Calculated properties

| Compound | Symmetry | Case | Functional | Peak thermoelectric power factor per relaxation time at room temperature [×10¹⁰ W/(m K² s)] | Peak thermoelectric power factor per relaxation time at 600 K [×10¹⁰ W/(m K² s)] | Peak thermoelectric power factor per relaxation time at 900 K [×10¹⁰ W/(m K² s)] |
|---|---|---|---|---|---|---|
| SnTa2O6 | C2/m | holes | HSE06 with spin–orbit coupling | 14 | 31 | 42 |